1. ZrCa₆Se₈ (Fm3̄m): r2SCAN+rVV10 enthalpy of formation -2.2 eV/atom
2. InSrAs (Pnma): r2SCAN+rVV10 enthalpy of formation -0.9 eV/atom